{"compound": "amorphous SiO2 with 4.1 OH per nm²", "system": "reaction [C2H3O2]* + CoCp(CO)2 → [C2H3O2]Co(C5H5)(CO)* + CO (CoCp(CO)2 = dicarbonyl(cyclopentadienyl)cobalt) at a full inhibitor layer of acetic acid (bound by AcOH + OH* → C2H3O2* + H2O; 3.4 per nm²), less one molecule per cell,, 1.45 nm² cell", "method": "r2SCAN+rVV10", "remark": "not checked against measurements; one patch of a glass that a learned potential made; the slab has a lower form", "reaction energy from the separated reactants to the adsorbed products [eV]": 0.98}
{"compound": "bare TiN(100) surface", "system": "reaction SiMe2(nOct)(NMe2) → C12H28NSi* + H* (by C-H scission, on the surface's metal atoms; SiMe2(nOct)(NMe2) = (dimethylamino)dimethyl(octyl)silane), 1.78 nm² of surface per supercell", "method": "r2SCAN+rVV10", "remark": "this method missed its lab check on barriers; crowded by its periodic images", "ΔE‡ (from the adsorbed state) [eV]": 1.82, "TS energy relative to separated reactants [eV]": -0.07}
{"compound": "amorphous HfO2 with 6.7 OH per nm²", "system": "reaction O-H* + Hf(NEtMe)4 → O-Hf(NEtMe)3* + HNEtMe (Hf(NEtMe)4 = tetrakis(ethylmethylamido)hafnium), 1.19 nm² cell", "method": "r2SCAN+rVV10", "remark": "one patch of a glass that a learned potential made", "q_Bader of the reacting O atom at the transition state [e]": -1.36, "q_Bader of the reacting H atom at the transition state [e]": 0.57, "q_Bader of the reacting Hf atom at the transition state [e]": 2.52, "q_Bader of the reacting N atom at the transition state [e]": -1.23}
{"compound": "bare Co(0001)", "system": "reaction RuCpEt(CO)2 → Ru(C5H5)Et(CO)* + CO* (RuCpEt(CO)2 = dicarbonyl(cyclopentadienyl)(ethyl)ruthenium), 0.84 nm² cell", "method": "RPBE//r2SCAN+rVV10", "remark": "r2SCAN+rVV10 missed its lab check on barriers", "ΔE‡ (from the adsorbed state) [eV]": 0.21, "TS energy relative to separated reactants [eV]": 0.64}
{"compound": "bare Cu(111) surface", "system": "reaction Ru(PhEt)(Et-chd) → Ru(Et-chd)* + PhEt* (Ru(PhEt)(Et-chd) = (1-ethyl-1,4-cyclohexadiene)(ethylbenzene)ruthenium), 10 Pa gas pressure, 1.48 nm² cell", "method": "transition-state theory on rev-vdW-DF2//r2SCAN+rVV10", "remark": "this method missed its lab check on sticking probabilities; a by-product's leaving isn't counted; the product can fall back, so it assumes a further step that takes 1 s; the saddle may be that of another motion", "log10(net TOF / s⁻¹) at 150 °C, without competing reactions": -0.9, "log10(net TOF / s⁻¹) at 250 °C, without competing reactions": -1.9, "log10(net TOF / s⁻¹) at 350 °C, without competing reactions": -3.5, "log10(net TOF / s⁻¹) at 450 °C, without competing reactions": -4.7}
{"compound": "W(110)-(2×1)-O (0.5 ML, threefold hollow sites)", "system": "reaction Ru(EtCp)2 → C14H17Ru* + H* (by C-H scission, on the surface's metal atoms; Ru(EtCp)2 = bis(ethylcyclopentadienyl)ruthenium) at a full inhibitor layer of aniline (bound by aniline → C6H6N* + ½ H2; 3.5 per nm²), 1.70 nm² of surface per supercell", "method": "optB88-vdW//r2SCAN+rVV10", "remark": "not checked against measurements; an unconfirmed saddle; the inhibitors move aside, over an unknown barrier", "TS energy relative to separated reactants [eV]": 1.85, "ΔE‡ (from the adsorbed state) [eV]": 2.51, "shift of the transition-state energy by the inhibitor, inhibited less uninhibited surface, each at its best site [eV]": 2.25}
{"compound": "bare Ru(0001) surface", "system": "reaction [C4H9Si]H* + Ru(EtCp)2 → [C4H9Si]Ru(EtCp)* + EtCpH (Ru(EtCp)2 = bis(ethylcyclopentadienyl)ruthenium) at a full inhibitor layer of butylsilane (bound by SiH3(nBu) → SiC4H10* + H2; 6.3 per nm²), less one molecule per cell,, 10 Pa gas pressure, 1.57 nm² cell", "method": "transition-state theory on rev-vdW-DF2//r2SCAN+rVV10", "remark": "not checked against measurements; from a constrained structure, not a true saddle; the final products' energy is unknown; the reference layer relaxed to a lower form; with estimated vibrations", "log10(net TOF / s⁻¹) at 150 °C, without competing reactions": -98.0, "log10(net TOF / s⁻¹) at 250 °C, without competing reactions": -79.6, "log10(net TOF / s⁻¹) at 350 °C, without competing reactions": -67.0}
{"compound": "amorphous Al₂O₃ with 7.2 OH/nm²", "system": "reaction [C8H11O2Si]* + Mo(CO)6 → [C8H11O2Si]Mo(CO)5* + CO at a full inhibitor layer of trimethoxy(phenyl)silane (bound by SiPh(OMe)3 + H* → SiC8H11O2* + CH4O; 1.8 per nm²), 1.11 nm² of surface per supercell", "method": "r2SCAN+rVV10", "remark": "not checked against measurements; one patch of a glass that a learned potential made; the slab has a lower form", "TS energy relative to separated reactants [eV]": 0.70, "ΔE‡ (from the adsorbed state) [eV]": 1.31, "reaction energy from the separated reactants to the adsorbed products [eV]": 0.23, "net reaction energy with reactants and products at infinite separation [eV]": 0.32}